formula; space group; system; functional; remark; result
bare W(110); -; "reaction HfCl4 → HfCl3* + Cl* at a full inhibitor layer of 3-hexyne (bound by hexyne → C6H9* + ½ H2; 3.4 per nm²), less one molecule per cell,, 1.48 nm² cell"; optB88-vdW//r2SCAN+rVV10; "not checked against measurements; from a constrained structure, not a true saddle; the top may be a constrained point on the way into the layer"; "transition-state energy (relative to the separated reactants) -0.47 eV; shift of the transition-state energy by the inhibitor (inhibited less uninhibited surface, each at its best site) 1.97 eV"
reaction CuI* + Al* → AlI* + Cu* on Al-terminated θ-CuAl2(001); -; -; RPBE//rev-vdW-DF2; "the saddle is only one stage's, and another may be higher; a lower minimum lies just before the saddle; DFT didn't follow the whole path; the top lies below the separated reactants or products"; activation barrier from the separately adsorbed reactants 0.20 eV
an O vacancy with added H near the interface of amorphous HfO2 on amorphous In3GaZn2O8; -; 5.1 Å into the amorphous HfO2 from interface 1; DFT-r2SCAN; "one site in one model; the passivant doesn't stay bonded at the defect; this method missed its lab check"; "O-H bond length (charge state +3) 0.974 Å; harmonic O-H stretch wavenumber (charge state +3) 3549 cm-1; anharmonic O-H stretch wavenumber (charge state +3) 3308 cm-1; harmonic O-D stretch wavenumber (charge state +3) 2583 cm-1; anharmonic O-D stretch wavenumber (charge state +3) 2456 cm-1"
clean Si(001)-2×1; -; "band of the antisymmetric Si-H stretch of SiH2 bonded to Ge and Si (mixed with the Si-H stretch of SiH2 bonded to Si; one mode per cell) at the reacting site after the step Si2H6(g) → Si2H5* + H* (at the two atoms of one dimer (bare Si and bare Ge)), 2.4 nm² cell"; r2SCAN+rVV10; "not checked against measurements; this method's intensities are noisy on Si and Ge, and weak ones by twofold or more; the product may have lower forms"; infrared intensity (per cell, field normal to the surface) 1.8 km/mol
SiH2(NEt2)2 adsorbed on hydroxylated monoclinic ZrO2(-111), with 4.5 bridging OH per nm²; -; coverage 0.75 per nm², intact; rev-vdW-DF2//r2SCAN+rVV10; "not checked against measurements; a bond of the surface opens"; adsorption energy (negative if bound) -1.42 eV
cyclo[CCCH2CH2CCCHCH] adsorbed on Ru(0001); -; -; RPBE//rev-vdW-DF2; the same calculation in rev-vdW-DF2 missed its lab check; formation energy (against CH4(g) and H2(g)) 10.34 eV
amorphous In-Ga-Zn oxide (In:Ga:Zn = 3:1:1); -; "In atom (bonded to 7 O; 3.96 Å from the defect) at an O vacancy holding two H (charge 0; as two H on metals; the missing O was bonded to 2 In and 2 Zn; nearest metals Zn at 1.9 Å, In at 2.2 Å, Zn at 2.5 Å, In at 2.5 Å and Zn at 3.0 Å)"; LAK on r2SCAN geometries; "such values missed their lab check, which had only other elements; a learned potential made the glass; the sign means little, as η is near 1"; quadrupole coupling C_Q of ¹¹⁵In 145 MHz
InMe3 adsorbed on fluorinated bixbyite In2O3(111), with 3.4 bridging F per nm²; -; coverage 0.56 per nm², intact; rev-vdW-DF2//r2SCAN+rVV10; "not checked against measurements; partly dissociated, with a bond stretched by over 18%; at best metastable, as a reacted form is lower in r2SCAN+rVV10; a bond of the surface opens"; adsorption energy (negative if bound) -1.08 eV
RuSb; Pnma; -; RPBE; not checked against measurements; "electron-phonon coupling constant λ 0.738; transport electron-phonon coupling constant λ_tr (along a) 0.962; transport electron-phonon coupling constant λ_tr (along b) 0.728; transport electron-phonon coupling constant λ_tr (along c) 0.917; logarithmic average phonon energy ω_log 11.2 meV"
rearranged F-bearing amorphous SiO2 surface in which 2.1 O atoms per nm² have each been replaced by 2 F; -; 1.45 nm² cell; r2SCAN+rVV10; one patch of a glass that a learned potential made; "highest occupied level of the slab's upper half (relative to vacuum) -9.36 eV; lowest unoccupied level of the slab's upper half (relative to vacuum) -2.47 eV"
wurtzite AlN with Ca on 25% of the cation sites and Si on 25% of the cation sites; -; stress-free, one quasi-random Al24Ca12Si12N48 cell; r2SCAN+rVV10; -; "mean Born effective charge of Al (perpendicular to c) 2.61 e; mean Born effective charge of Al (along c) 2.73 e; mean Born effective charge of Ca (perpendicular to c) 2.21 e; mean Born effective charge of Ca (along c) 2.26 e; mean Born effective charge of Si (perpendicular to c) 3.14 e; mean Born effective charge of Si (along c) 3.11 e"
amorphous InGaZnO4 of low density (4.75 g/cm³); -; "In atom (bonded to 5 O; 3.91 Å from the defect) at interstitial H (charge -1; as H on metal; nearest metals Zn at 1.6 Å, Zn at 1.7 Å, Ga at 3.7 Å, In at 3.8 Å and Zn at 3.9 Å)"; DFT-r2SCAN; "such values missed their lab check, which had only other elements; a learned potential made the glass; usually not the lowest form at this charge; includes a lasting rearrangement of the glass"; "quadrupole coupling C_Q of ¹¹⁵In 57 MHz; field-gradient asymmetry η 0.61"
monoclinic HfO2; P21/c; Ba on Hf's site, net spin 0 μB at charge 0 and 1 μB at charge -1; DFT-HSE06; "one charge is never the lowest (negative U); the host also self-traps holes; such barriers missed their lab check, and real ones can be far lower"; classical capture barrier from the configuration-coordinate curves (hole capture at charge -1) 0.12 eV
B/P co-doped amorphous silica (3 B and 2 P per 14 Si, Si28B6P4O75 supercell); -; one He atom, at one cell's lowest site, centred 2.98 Å from the nearest atom of the undisturbed glass, closest contact He to O 2.98 Å, at rest; r2SCAN+rVV10; the glass is a bond-switching model; harmonic wavenumber of the guest with the glass held still (highest mode) 110 cm-1
CH2CH adsorbed on Si-terminated C54-TiSi2(111); -; -; optB88-vdW//rev-vdW-DF2; the same calculation in rev-vdW-DF2 missed its lab check; formation energy (against CH4(g) and H2(g)) 1.77 eV
aqueous conversion of [Mn(C2O4)(H2O)4] (octahedral, sextet, ligand bound by 2 carboxyl O) to [Mn(C2O4)(H2O)5] (pentagonal bipyramidal, sextet, ligand bound by 2 carboxyl O); -; "balanced by liquid water; ligand, in any protonation state: oxalate"; ωB97M-V/SMD//B3LYP-D4 with no outer waters; not checked against measurements; standard Gibbs energy change at 25 °C 18.8 kJ/mol